DFT results

wurtzite AlN with 8.33% Zn and 8.33% Si on the cation sublattice ((0001) thin film, in-plane biaxial strain +1%, one Al40Zn4Si4N48 quasirandom supercell, homogeneous ferroelectric switching along the path through the planar h-BN-like configuration) was studied in r2SCAN+rVV10 (remark: not checked against measurements), where its ΔEsw (switching barrier) equals 383.6 meV per formula unit, its energy difference between the reversed and initial states at fixed dopant positions equals 0.8 meV per formula unit and its spontaneous polarization Ps (half the switched charge along c) equals 131.9 μC cm⁻².
anatase TiO2 with 2 Sc for Ti and 2 Ta for Ti in 8 formula units (lowest arrangement found, stress-free, space group P-1, the ideal anatase cell's axes a ≤ b, single domain at 0 K and fixed strain) was studied in DFT-PBEsol (remark: the same calculation in r2SCAN+rVV10 missed its lab check), where its large-signal εr (E ∥ a, ±1 MV/cm) equals 53.3, its a-axis polarisation induced by a field of 1 MV/cm equals 4.63 μC cm⁻² and its stored energy density ∫E dP from 0 to 1 MV/cm along a equals 2.28 J/cm³.
Within r2SCAN+rVV10, hexafluorobutadiene adsorbed on hydroxylated hexagonal La2O3(0001), with 10.0 OH per nm² (0.83 intact molecules per nm²) (remark: one of several forms of this termination; the surface is metastable, as it has a lower form; a bond of the surface opens) is found to have a net Bader charge of the adsorbate of -0.33 e and a vacuum energy level shift on adsorption of 1.24 eV.
Within scalar-relativistic CCSD(T), a two-atom system of uncharged Mn and I in free space (lowest electronic state found, unrestricted calculation) (remark: unlike r2SCAN's) is found to have a net number of unpaired electrons at 1 Å of 0.00.
Within ωB97X-D3(BJ), the oxidative addition IrH(CO)3(g) + NH3(g) → IrH2(NH2)(CO)3(g) is found to have a ΔSr(T = 298 K, P = 1 bar) of -142.8 J/(mol K) and a zero-point vibrational energy contribution to the heat of reaction of 5.6 kJ/mol.
Within PBE0-D3(BJ), the gas-phase reaction InCl2(OEt) → InHCl2 + MeCHO is found to have a size of the imaginary frequency along the reaction coordinate at the transition state of 727 cm^-1, a TS C-H bond distance (cleaving bond) of 1.639 Å, a TS In-O bond distance (cleaving bond) of 2.158 Å and a forming In-H bond length in the transition state of 1.854 Å.
A C atom (in C5H8O2; bonded to O and 2 C, and to Si of the surface) of reacted acetylacetone (enol) (inserted into a surface Si-Si bond) on Si(100)-(2×1) with every dimer capped by one OH and one H, the OH groups aligned on one side of the row (coverage 0.85 × 10¹⁴ cm⁻²) was studied in r2SCAN ΔSCF on r2SCAN+rVV10 geometries (remark: not checked against measurements; other products may be lower), where its EB(C 1s) − EB(C 1s of Hacac gas, site bonded to O and 2 C with heavy atoms at 1.25, 1.43 and 1.50 Å) equals -2.27 eV, its initial-state part of the C 1s shift (relative to C bonded to O and 2 C in gaseous Hacac, 1.25, 1.43 and 1.50 Å from its heavy neighbours) equals -0.10 eV and its final-state (screening) part of the C 1s shift (relative to C bonded to O and 2 C in gaseous Hacac, 1.25, 1.43 and 1.50 Å from its heavy neighbours) equals -2.17 eV.
Within ωB97M-V/SMD//B3LYP-D4 with 12 explicit outer waters, [HfF5(OH)]2- (solvent: water) (octahedral, spin multiplicity 1) is found to have a total IAO charge of the explicit outer hydration shell of -0.44 e.
Within scalar-relativistic Hartree-Fock, an isolated pair of neutral H and S atoms (lowest electronic state found, classical scattering by the repulsive part of the potential, by centre-of-mass energy) (remark: not checked against measurements) is found to have a diffusion cross section at 100 eV of 0.749 Å², a diffusion cross section at 300 eV of 0.288 Å², a diffusion cross section at 1000 eV of 0.0789 Å² and a diffusion cross section at 3000 eV of 0.0202 Å².
Within DFT-r2SCAN, As on the O site (As_O) in m-hafnium oxide (Wyckoff position 4e, coordinated by 3 Hf and 1 O at an average distance of 2.19 Å) is found to have a Bader charge of the As atom in charge state +5 of 1.67 e, a Bader charge of the As atom in charge state +3 of 0.60 e, a Bader charge of the As atom in charge state +2 of 0.08 e, a Bader charge of the As atom in charge state +1 of -0.39 e and a Bader charge of the As atom in charge state -1 of -1.34 e.
Ti on Ga's site in α-Ga2O3 [R-3c] (charge +1, no free-carrier scattering, 1e20 defects/cm³) was studied in HSE06 (partly with r2SCAN force constants) + T-matrix and Boltzmann transport (remark: the same calculation in r2SCAN missed its lab check on dopants that give free carriers; the defect's scattering is probably a little low), where its lattice thermal conductivity perpendicular to the c axis at 300 K equals 13.8 W m⁻¹ K⁻¹ and its phonon thermal conductivity parallel to the c-axis at T = 300 K equals 15.1 W m⁻¹ K⁻¹.
Within HSE06 on r2SCAN+rVV10 geometries, a Pca2_1 Hf0.5Zr0.5O2 (001) slab in vacuum (3 cation layers) (polarization along the c axis, alternating Hf/Zr layers, bare surfaces) (remark: not checked against measurements; includes the effect of the field from its faces' net charge; it may have no barrier to the lower form; only metastable) is found to have a surface excess energy per unit area relative to the parent crystal, averaged over both sides of 2.155 J m-2 and an energy above the bulk monoclinic (P21/c) polymorph of 1252.9 meV per cation.
The initial uptake of bis(ethylcyclopentadienyl)ruthenium after the inhibitor trimethoxy(propyl)silane (100 Pa; a full layer wherever it stays) on bare ruthenium(0001) versus amorphous HfO2, OH coverage 6.7 nm⁻² (under 10 Pa of precursor) was studied in transition-state theory on optB88-vdW//r2SCAN+rVV10 (no better than guessing on published processes) (remark: r2SCAN+rVV10 missed its lab check on sticking probabilities; first steps on ideal surfaces, not a film's selectivity; one patch of a glass that a learned potential made; this approach missed its lab check on selectivity; uptake on Ru(0001) is rough), where its base-10 logarithm of the uptake rate on Ru(0001) relative to HfO2 at 150 °C equals 30.5.
Within optB88-vdW//rev-vdW-DF2, the surface reaction CH3NH_ads → CH3_ads + NH_ads on NiSi2(111), Si termination (remark: the same calculation in rev-vdW-DF2 missed its lab check) is found to have a reaction barrier measured from the adsorbed reactant of 2.57 eV.
Within PBEsol on r2SCAN+rVV10 geometries, SrZrO3 perovskite ((111) film, -2% epitaxial strain, P21/c structure, pseudocubic cell with a ≤ b ≤ c) (remark: this method missed its lab check) is found to have a high-frequency dielectric constant along a of 4.65, an ion-clamped dielectric constant along b of 4.68 and a c-axis electronic dielectric constant of 4.68.
Pb on the Si site (Pb_Si) in α-quartz silica [#154] (N↑ − N↓ equivalent to 1 μB at q = -1 and 0 μB at q = -2) was studied in HISS (remark: this method missed its lab check), where its (-1/-2) level relative to the valence band maximum equals 5.70 eV and its (-1/-2) level's depth below the conduction band minimum equals 3.27 eV.